When 2H-WTe2 in P63/mmc is calculated with r2SCAN and r2SCAN+rVV10, the static dielectric constant is 15.1.
When ordered Sr$_{0.75}$Ca$_{0.25}$Se in Cmmm (at 600 K) is calculated with r2SCAN+rVV10, the frequency below which heat is carried (50%) is 59 cm-1 and the frequency below which heat is carried (90%) is 112 cm-1.
We ran r2SCAN on CuCa$_2$O$_2$F$_2$ in I4/mmm (remark: without LO-TO splitting) and found that its highest zone-center phonon frequency is 598 cm-1.
When Sr2CrOsO6 in R-3 (at 600 K) is calculated with r2SCAN+U, the frequency below which heat is carried (50%) is 102 cm-1 and the frequency below which heat is carried (90%) is 345 cm-1.